Computed values

With r2SCAN meta-GGA, we obtain for triclinic Hf2TiPd4As4 (space group P1) an a of 3.858 Å, a b of 6.493 Å and a c-axis length of 7.663 Å.
With r2SCAN+rVV10, we obtain for Bi substituting for Se (site 3 of 3) in monoclinic ordered MoSe0.75Te1.25 (space group Pm) (1 in 6) an a of 5.987 Å, a b of 3.468 Å, a c-axis length of 14.02 Å, an average of the 3 shortest interatomic distances from the doping site of 2.871 Å and a per-atom volume change ΔV/V0 of 0.818 %.
Calculations on Pb substituting for Ga (next to 2 As and 2 P) in orthorhombic Ga2AlPAs2 (space group Imm2) (under -1% of biaxial strain in the (010) plane ({100} on the underlying tetragonal axes), 25% Pb) with GGA-PBEsol yield an a of 3.921 Å, a b of 4.192 Å, a c-axis length of 16.57 Å, an average of the 4 shortest interatomic distances from the doping site of 2.692 Å and a per-atom volume change ΔV/V0 of 5.195 %.
Calculations on Sb substituting for Se in chalcopyrite copper aluminium diselenide (space group I-42d) (1 in 16) with r2SCAN meta-GGA yield an a of 5.605 Å, a c-axis length of 11.19 Å, an average of the 4 shortest interatomic distances from the doping site of 2.548 Å and a per-atom volume change ΔV/V0 of 1.627 %.